Relaxed structures from a DFT study of Cd on Si's site at the 30° Shockley partial in Si (Fd-3m)

They can include metastable forms and reference structures, such as a clean host or a free molecule. Learned potentials proposed many of the starting structures, and made any amorphous part.

The defect in the dipole's cell (CdSi575, charge -2), relaxed in r2SCAN:
576
Lattice="20.5541 -18.8822 0.9265 19.5229 18.8822 -0.7957 0 0 15.3992" pbc="T T T"
Si 11.989 9.029 -0.318
Si 27.566 9.824 -0.265
Si 16.498 5.889 -0.151
Si 25.38 6.675 -0.179
Si 25.36 9.023 -0.186
Si 14.229 9.814 -0.199
Si 14.252 12.183 -0.174
Si 21.018 2.74 -0.051
Si 16.55 3.532 -0.087
Si 23.227 3.53 -0.077
Si 23.171 5.883 -0.128
Si 18.724 6.669 -0.124
Si 18.704 9.026 -0.137
Si 20.928 9.808 -0.133
Si 20.938 12.165 -0.102
Si 16.496 12.958 -0.109
Si 23.158 12.95 -0.13
Si 23.196 15.307 -0.063
Si 16.56 15.319 -0.034
Si 18.802 16.104 -0.012
Si 12.38 -0.412 0.139
Si 14.552 0.386 0.065
Si 21.12 0.385 0.056
Si 25.772 -2.749 0.243
Cd 30.37 -3.403 0.348
Si 12.422 -2.779 0.265
Si 28.104 -6.692 0.402
Si 10.288 -6.036 0.436
Si 10.284 -3.728 0.436
Si 30.327 -5.928 0.515
Si 8.048 -6.727 0.556
Si 5.879 -2.773 0.672
Si 32.73 -2.674 0.896
Si 5.952 -0.392 0.85
Si 3.788 0.41 0.943
Si 39.55 -0.409 1.071
Si 37.358 0.394 1.125
Si 4.063 2.764 1.164
Si 6.331 3.531 1.244
Si 32.881 -0.364 1.323
Si 6.376 5.894 1.318
Si 33.113 3.601 1.438
Si 33.131 5.94 1.481
Si 8.626 6.651 1.518
Si 28.699 6.715 1.607
Si 28.687 9.053 1.631
Si 10.889 9.822 1.601
Si 9.186 -0.624 1.717
Si 10.949 2.694 1.679
Si 30.906 2.853 1.654
Si 13.136 5.877 1.68
Si 26.501 5.899 1.732
Si 15.354 9.033 1.739
Si 24.252 9.802 1.75
Si 24.35 2.743 1.846
Si 13.174 3.515 1.76
Si 26.546 3.549 1.78
Si 19.841 5.882 1.81
Si 15.366 6.67 1.759
Si 22.058 6.665 1.799
Si 22.036 9.018 1.788
Si 17.587 9.812 1.786
Si 17.605 12.172 1.817
Si 24.253 12.15 1.777
Si 19.835 12.955 1.833
Si 24.481 0.389 1.93
Si 17.679 2.744 1.861
Si 19.897 3.527 1.864
Si 19.892 15.312 1.906
Si 22.116 16.108 1.886
Si 15.597 -0.402 2.039
Si 22.275 -0.4 1.971
Si 28.825 -0.389 1.956
Si 11.246 0.368 2.036
Si 17.802 0.391 2
Si 17.961 -16.118 2.099
Si 20.186 -15.321 2.081
Si 20.178 -3.534 2.108
Si 15.724 -2.756 2.126
Si 22.394 -2.754 2.112
Si 20.239 -12.963 2.152
Si 15.819 -12.16 2.206
Si 22.468 -12.177 2.167
Si 15.822 -9.811 2.23
Si 22.489 -9.817 2.196
Si 18.038 -9.027 2.192
Si 24.721 -9.035 2.24
Si 18.018 -6.674 2.178
Si 24.723 -6.67 2.219
Si 13.57 -5.907 2.242
Si 20.235 -5.89 2.167
Si 13.527 -3.554 2.191
Si 26.904 -3.508 2.235
Si 11.386 -9.066 2.349
Si 26.954 -5.878 2.286
Si 9.17 -2.884 2.328
Si 30.902 0.588 2.256
Si 29.203 -9.851 2.399
Si 11.375 -6.729 2.371
Si 29.086 -2.68 2.368
Si 31.448 -6.696 2.456
Si 6.942 -5.956 2.501
Si 6.962 -3.618 2.547
Si 33.692 -5.901 2.668
Si 7.257 0.366 2.699
Si 33.808 -3.533 2.763
Si 36.053 -2.781 2.859
Si 2.717 -0.405 2.862
Si 0.526 0.398 2.916
Si 36.302 -0.418 3.054
Si 34.151 0.419 3.153
Si 7.477 2.706 3.151
Si 34.208 2.786 3.323
Si 32.026 6.715 3.424
Si 9.748 3.433 3.536
Si 29.787 3.712 3.539
Si 9.753 5.823 3.478
Si 29.787 6.02 3.542
Si 11.999 9.007 3.543
Si 11.994 6.634 3.588
Si 27.581 9.809 3.584
Si 14.317 2.734 3.727
Si 27.637 2.791 3.718
Si 16.492 5.885 3.7
Si 23.181 5.882 3.72
Si 18.719 6.667 3.726
Si 25.391 6.677 3.668
Si 18.704 9.025 3.712
Si 25.366 9.025 3.663
Si 14.231 9.813 3.657
Si 20.928 9.809 3.716
Si 14.249 12.185 3.676
Si 20.944 12.167 3.746
Si 16.496 12.952 3.75
Si 23.166 12.954 3.718
Si 27.693 0.432 3.822
Si 21.026 2.742 3.797
Si 16.542 3.527 3.765
Si 23.235 3.528 3.769
Si 16.584 15.311 3.844
Si 23.218 15.311 3.783
Si 18.956 -0.396 3.916
Si 25.53 -0.4 3.902
Si 14.438 0.384 3.946
Si 21.161 0.388 3.892
Si 18.813 16.105 3.859
Si 21.274 -16.115 3.998
Si 23.516 -15.32 4.022
Si 16.848 -3.542 4.049
Si 19.054 -2.751 4.023
Si 12.226 -0.43 4.045
Si 16.89 -15.305 4.05
Si 16.922 -12.952 4.113
Si 23.577 -12.96 4.095
Si 19.139 -12.168 4.086
Si 19.148 -9.813 4.114
Si 21.37 -9.03 4.117
Si 21.354 -6.674 4.101
Si 16.903 -5.894 4.103
Si 23.578 -5.893 4.126
Si 23.503 -3.536 4.074
Si 12.415 -2.776 4.121
Si 25.717 -2.753 4.097
Si 25.818 -12.183 4.16
Si 12.508 -9.837 4.244
Si 25.848 -9.814 4.179
Si 14.712 -9.031 4.164
Si 14.693 -6.682 4.155
Si 28.099 -6.65 4.241
Si 28.088 -9.032 4.295
Si 10.244 -5.916 4.292
Si 30.34 -5.828 4.332
Si 10.226 -3.555 4.299
Si 30.329 -3.431 4.279
Si 8.046 -6.727 4.407
Si 5.92 -2.791 4.515
Si 6.133 -0.429 4.638
Si 32.631 -2.733 4.653
Si 3.925 0.393 4.747
Si 30.936 0.603 4.706
Si 32.993 -0.4 5.029
Si 39.501 -0.407 4.968
Si 37.31 0.396 5.032
Si 4.084 2.758 5.003
Si 6.347 3.523 5.077
Si 6.387 5.892 5.159
Si 33.127 3.617 5.262
Si 33.136 5.952 5.329
Si 30.928 2.855 5.367
Si 8.633 6.651 5.362
Si 10.879 9.847 5.428
Si 10.923 2.679 5.545
Si 13.13 5.858 5.54
Si 28.695 6.721 5.504
Si 28.686 9.057 5.505
Si 13.162 3.493 5.619
Si 26.535 3.564 5.64
Si 26.493 5.911 5.598
Si 15.361 6.66 5.612
Si 22.059 6.665 5.643
Si 15.355 9.025 5.59
Si 22.036 9.017 5.635
Si 17.59 9.804 5.638
Si 24.25 9.802 5.597
Si 24.249 12.149 5.629
Si 28.979 -0.365 5.664
Si 17.683 2.745 5.706
Si 24.342 2.746 5.705
Si 19.898 3.528 5.709
Si 19.843 5.882 5.655
Si 17.61 12.164 5.667
Si 19.841 12.951 5.682
Si 22.135 16.108 5.733
Si 15.631 -0.405 5.841
Si 17.825 0.392 5.819
Si 24.444 0.39 5.82
Si 19.911 15.309 5.759
Si 20.183 -15.317 5.939
Si 22.246 -0.4 5.85
Si 17.957 -16.116 5.96
Si 20.237 -12.959 6.005
Si 22.466 -12.171 6.021
Si 22.49 -9.811 6.046
Si 18.037 -9.026 6.044
Si 18.014 -6.674 6.032
Si 20.23 -5.891 6.02
Si 13.531 -3.558 6.038
Si 20.161 -3.536 5.968
Si 26.919 -3.505 6.047
Si 15.727 -2.759 5.964
Si 22.371 -2.754 5.973
Si 11.09 0.347 5.987
Si 15.824 -12.156 6.052
Si 15.822 -9.808 6.081
Si 24.723 -9.029 6.092
Si 24.719 -6.664 6.067
Si 13.575 -5.911 6.084
Si 26.955 -5.874 6.139
Si 29.165 -2.697 6.131
Si 29.203 -9.847 6.248
Si 11.387 -9.069 6.174
Si 11.378 -6.733 6.172
Si 31.44 -6.649 6.309
Si 9.147 -2.874 6.305
Si 6.937 -5.959 6.355
Si 6.948 -3.622 6.424
Si 33.688 -5.892 6.523
Si 33.724 -3.521 6.607
Si 35.995 -2.767 6.684
Si 2.783 -0.403 6.662
Si 0.59 0.4 6.73
Si 7.093 0.396 6.652
Si 36.153 -0.401 6.94
Si 9.143 -0.622 6.962
Si 33.942 0.416 7.049
Si 7.449 2.726 7.021
Si 34.155 2.779 7.17
Si 9.746 5.833 7.331
Si 32.026 6.717 7.275
Si 9.733 3.444 7.391
Si 29.849 3.543 7.373
Si 29.828 5.903 7.384
Si 11.986 6.652 7.429
Si 11.989 9.035 7.383
Si 27.566 9.826 7.434
Si 27.656 2.766 7.547
Si 16.5 5.888 7.55
Si 25.373 6.688 7.52
Si 25.357 9.032 7.515
Si 14.231 9.816 7.501
Si 14.25 12.185 7.527
Si 27.854 0.417 7.611
Si 14.335 2.724 7.572
Si 21.013 2.743 7.648
Si 16.551 3.531 7.613
Si 23.221 3.532 7.62
Si 23.168 5.886 7.571
Si 18.726 6.666 7.576
Si 18.708 9.023 7.564
Si 20.931 9.806 7.567
Si 20.941 12.162 7.599
Si 23.16 12.95 7.57
Si 16.496 12.955 7.591
Si 23.209 15.306 7.637
Si 25.637 -0.395 7.719
Si 16.555 15.316 7.669
Si 18.802 16.106 7.69
Si 21.291 -16.114 7.843
Si 12.381 -0.414 7.839
Si 18.908 -0.398 7.776
Si 14.554 0.38 7.765
Si 21.111 0.389 7.751
Si 16.859 -15.32 7.903
Si 23.531 -15.321 7.864
Si 23.583 -12.961 7.94
Si 19.13 -12.175 7.938
Si 16.828 -3.54 7.902
Si 23.528 -3.532 7.905
Si 19.03 -2.752 7.875
Si 25.758 -2.747 7.937
Si 16.907 -12.962 7.965
Si 25.826 -12.189 8.005
Si 19.146 -9.817 7.964
Si 25.848 -9.819 8.028
Si 14.705 -9.035 8.016
Si 21.37 -9.031 7.968
Si 14.681 -6.686 8.008
Si 21.356 -6.673 7.95
Si 16.891 -5.894 7.956
Si 23.583 -5.891 7.976
Si 12.422 -2.78 7.965
Si 12.491 -9.82 8.096
Si 28.088 -9.034 8.147
Si 28.09 -6.652 8.099
Si 10.288 -6.035 8.135
Si 10.285 -3.728 8.136
Si 30.322 -3.439 8.131
Si 30.328 -5.832 8.206
Si 8.048 -6.726 8.255
Si 5.889 -2.773 8.372
Si 32.596 -2.722 8.543
Si 5.956 -0.392 8.55
Si 3.793 0.411 8.644
Si 39.55 -0.407 8.773
Si 37.356 0.394 8.829
Si 4.067 2.767 8.864
Si 6.334 3.534 8.943
Si 32.819 -0.378 8.991
Si 6.378 5.899 9.019
Si 33.112 3.604 9.137
Si 33.131 5.943 9.181
Si 8.628 6.653 9.218
Si 30.901 2.873 9.347
Si 28.698 6.718 9.305
Si 28.686 9.055 9.33
Si 10.878 9.845 9.283
Si 9.188 -0.626 9.417
Si 10.95 2.693 9.378
Si 13.14 5.867 9.372
Si 26.496 5.911 9.426
Si 15.354 9.034 9.44
Si 24.344 2.747 9.542
Si 13.178 3.507 9.455
Si 26.536 3.563 9.466
Si 19.841 5.881 9.511
Si 15.366 6.67 9.458
Si 22.058 6.665 9.499
Si 22.037 9.018 9.489
Si 17.589 9.81 9.484
Si 24.252 9.804 9.453
Si 17.604 12.17 9.517
Si 24.254 12.151 9.478
Si 19.836 12.954 9.531
Si 28.821 -0.377 9.625
Si 24.469 0.391 9.622
Si 17.679 2.743 9.561
Si 19.896 3.527 9.566
Si 19.903 15.311 9.598
Si 22.124 16.108 9.58
Si 15.597 -0.404 9.741
Si 22.264 -0.399 9.664
Si 11.247 0.367 9.735
Si 17.801 0.39 9.7
Si 17.961 -16.119 9.8
Si 20.187 -15.32 9.781
Si 20.163 -3.536 9.801
Si 15.721 -2.757 9.829
Si 22.374 -2.753 9.8
Si 20.239 -12.963 9.851
Si 15.819 -12.16 9.906
Si 22.469 -12.177 9.867
Si 15.82 -9.811 9.929
Si 22.488 -9.817 9.895
Si 18.036 -9.028 9.891
Si 24.721 -9.036 9.943
Si 18.015 -6.675 9.878
Si 24.711 -6.673 9.919
Si 13.57 -5.907 9.943
Si 20.231 -5.891 9.867
Si 13.524 -3.554 9.893
Si 26.898 -3.519 9.907
Si 11.385 -9.064 10.049
Si 26.943 -5.884 9.999
Si 9.173 -2.885 10.029
Si 29.132 -2.71 9.977
Si 30.883 0.614 9.961
Si 29.202 -9.846 10.104
Si 11.374 -6.727 10.072
Si 31.44 -6.649 10.18
Si 6.943 -5.956 10.201
Si 6.966 -3.618 10.249
Si 33.693 -5.899 10.374
Si 7.259 0.365 10.398
Si 33.73 -3.533 10.467
Si 36.008 -2.777 10.53
Si 2.719 -0.405 10.56
Si 0.527 0.398 10.616
Si 36.282 -0.42 10.749
Si 34.111 0.374 10.851
Si 7.478 2.706 10.85
Si 34.192 2.757 11.014
Si 32.025 6.716 11.124
Si 9.748 3.433 11.234
Si 29.787 3.717 11.238
Si 9.754 5.824 11.176
Si 29.785 6.024 11.241
Si 11.999 9.003 11.222
Si 11.996 6.631 11.267
Si 27.581 9.809 11.285
Si 14.318 2.734 11.426
Si 27.633 2.797 11.387
Si 16.492 5.885 11.4
Si 23.181 5.882 11.42
Si 18.719 6.667 11.427
Si 25.392 6.675 11.369
Si 18.703 9.025 11.413
Si 25.366 9.025 11.365
Si 14.228 9.819 11.353
Si 20.928 9.809 11.416
Si 14.241 12.193 11.394
Si 20.944 12.167 11.445
Si 16.491 12.956 11.444
Si 23.166 12.954 11.418
Si 27.667 0.446 11.493
Si 21.026 2.741 11.498
Si 16.543 3.526 11.465
Si 23.235 3.528 11.47
Si 16.576 15.315 11.513
Si 23.218 15.312 11.482
Si 18.808 16.105 11.532
Si 18.956 -0.396 11.615
Si 25.51 -0.396 11.592
Si 14.439 0.384 11.647
Si 21.161 0.388 11.593
Si 21.276 -16.116 11.698
Si 16.877 -15.319 11.748
Si 23.517 -15.32 11.722
Si 23.495 -3.539 11.741
Si 19.055 -2.751 11.724
Si 12.226 -0.43 11.746
Si 16.914 -12.962 11.812
Si 23.576 -12.961 11.795
Si 19.133 -12.175 11.785
Si 19.144 -9.818 11.813
Si 21.367 -9.034 11.817
Si 21.351 -6.677 11.801
Si 16.903 -5.894 11.804
Si 23.576 -5.897 11.83
Si 16.848 -3.542 11.751
Si 12.415 -2.776 11.824
Si 25.703 -2.75 11.779
Si 25.818 -12.184 11.861
Si 12.507 -9.835 11.944
Si 25.846 -9.816 11.883
Si 14.712 -9.03 11.864
Si 14.693 -6.682 11.855
Si 28.086 -9.033 12.001
Si 28.093 -6.651 11.955
Si 10.244 -5.915 11.994
Si 10.226 -3.555 12.002
Si 30.301 -3.428 11.97
Si 8.046 -6.727 12.108
Si 30.329 -5.825 12.073
Si 5.92 -2.791 12.215
Si 6.133 -0.429 12.337
Si 32.602 -2.743 12.397
Si 3.925 0.391 12.446
Si 30.912 0.606 12.414
Si 32.963 -0.41 12.749
Si 39.493 -0.41 12.658
Si 37.298 0.391 12.73
Si 4.082 2.755 12.703
Si 6.345 3.52 12.775
Si 6.385 5.887 12.859
Si 33.125 3.611 12.957
Si 33.136 5.948 13.025
Si 30.924 2.857 13.069
Si 8.631 6.65 13.061
Si 10.891 9.823 13.106
Si 10.922 2.68 13.244
Si 13.127 5.866 13.233
Si 28.696 6.719 13.207
Si 28.687 9.055 13.205
Si 28.922 -0.335 13.322
Si 13.159 3.499 13.315
Si 26.543 3.547 13.336
Si 26.497 5.898 13.293
Si 15.36 6.663 13.309
Si 22.06 6.665 13.344
Si 15.351 9.027 13.288
Si 22.035 9.017 13.336
Si 17.586 9.808 13.335
Si 24.25 9.8 13.299
Si 24.248 12.148 13.33
Si 17.684 2.745 13.406
Si 24.345 2.744 13.405
Si 19.9 3.527 13.411
Si 19.843 5.882 13.356
Si 17.607 12.169 13.365
Si 19.839 12.953 13.378
Si 19.898 15.311 13.447
Si 22.125 16.108 13.427
Si 15.632 -0.403 13.544
Si 22.249 -0.402 13.549
Si 17.828 0.392 13.521
Si 24.447 0.39 13.526
Si 20.179 -15.32 13.637
Si 17.952 -16.12 13.657
Si 20.235 -12.962 13.704
Si 22.463 -12.173 13.72
Si 22.488 -9.813 13.745
Si 18.038 -9.027 13.744
Si 18.016 -6.674 13.732
Si 20.232 -5.891 13.721
Si 13.534 -3.558 13.74
Si 20.176 -3.536 13.662
Si 26.885 -3.492 13.711
Si 15.73 -2.757 13.667
Si 22.391 -2.756 13.667
Si 29.063 -2.623 13.737
Si 11.089 0.349 13.686
Si 15.823 -12.157 13.751
Si 15.823 -9.809 13.78
Si 24.72 -9.031 13.795
Si 24.727 -6.664 13.77
Si 13.575 -5.91 13.785
Si 11.387 -9.07 13.874
Si 11.379 -6.733 13.872
Si 26.96 -5.866 13.853
Si 29.205 -9.851 13.953
Si 31.438 -6.693 14.034
Si 9.144 -2.873 14.007
Si 6.936 -5.959 14.055
Si 6.944 -3.622 14.126
Si 33.674 -5.883 14.237
Si 33.755 -3.507 14.341
Si 36.017 -2.773 14.36
Si 2.778 -0.404 14.358
Si 0.583 0.394 14.424
Si 7.091 0.395 14.352
Si 36.15 -0.408 14.637
Si 9.141 -0.621 14.661
Si 7.448 2.725 14.721
Si 33.942 0.42 14.757
Si 34.157 2.78 14.865
Si 9.745 5.833 15.03
Si 32.027 6.713 14.974
Si 9.732 3.444 15.091
Si 29.85 3.536 15.082
Si 29.83 5.897 15.086
Si 11.986 6.651 15.128
Si 27.86 0.407 15.325
Si 14.332 2.733 15.272
Si 27.659 2.753 15.254
Si 25.642 -0.398 15.423
Si 21.284 -16.121 15.541
Si 18.915 -0.398 15.477
Si 16.858 -15.318 15.6
Si 23.523 -15.33 15.562
Si 23.574 -12.974 15.638
Si 19.13 -12.174 15.637
Si 16.84 -3.539 15.602
Si 23.543 -3.529 15.61
Si 19.046 -2.752 15.575
Si 16.909 -12.961 15.664
Si 25.812 -12.207 15.703
Si 19.148 -9.817 15.664
Si 25.835 -9.845 15.727
Si 14.706 -9.035 15.715
Si 21.371 -9.03 15.668
Si 14.683 -6.686 15.708
Si 21.361 -6.672 15.65
Si 16.893 -5.893 15.655
Si 23.588 -5.889 15.678
Si 12.493 -9.823 15.795
Si 28.061 -9.057 15.846
